Task: estimate the PET-MAD-S 1.6 (machine-learned potential) result for Bi2AuGa in R3m (at 1.5 GPa).
Answer: average volume per atom 31.1 Å³/atom

Q: What does r²SCAN give for SnMgLi2Se4 in I-4?
A: The average volume per atom is 25.8 Å³/atom.